First-principles data

Calculations on the (110) surface of Ti4Rh5Al (P4/mmm) (4.1 Å film) with r2SCAN yield a γ<sub>surf</sub> of 2.1 J/m2.
Calculations on Ag substituting for Ir in Ti2CrIr (P4/mmm) (1 in 8) with r2SCAN (remark: doubtful: the cells may be in different spin or electronic states, so their differences needn't come from the stated change) yield a unit-cell parameter a of 4.368 Å, a cell length c of 3.062 Å, an average nearest-neighbor distance at the 8-coordinate dopant site of 2.711 Å and a relative change in volume per atom of 2.743 %.
With r2SCAN, we obtain for the neutral strontium vacancy in SrCa<sub>2</sub>Al intermetallic (P4/mmm) (32-atom simulation cell) an electronic DOS in a window of about ±0.4 eV centered on the Fermi energy of 0.903 states/eV per atom.
With r2SCAN, we obtain for antimony at the phosphorus position (4-fold site) in sodium calcium aluminum phosphide (Na<sub>3</sub>Ca<sub>3</sub>AlP<sub>4</sub>) (P6<sub>3</sub>mc) (on 1 of 16 sublattice sites) a calculated widest DOS gap near the Fermi level E<sub>F</sub> of 1.378 eV and a calculated occupied-unoccupied gap of 1.378 eV.